DFT results

When CuAg3Cl4 (P-43m, cubic) is calculated with r2SCAN+D3(BJ) (remark: doubtful: it includes the strain energy of another functional's geometry), the energy of mixing from CuCl and AgCl in the F-43m structure is 0.671 meV/atom.
We ran HSE03 on CuAgCl2 (P-4m2, tetragonal) (remark: doubtful: it includes the strain energy of another functional's geometry) and found that its energy of mixing from CuCl and AgCl in the F-43m structure is 7.968 meV/atom.
When Cu3AgCl4 (P-43m, cubic) is calculated with r2SCAN+D3(BJ) (remark: doubtful: it includes the strain energy of another functional's geometry), the energy of mixing from CuCl and AgCl in the F-43m structure is 8.527 meV/atom.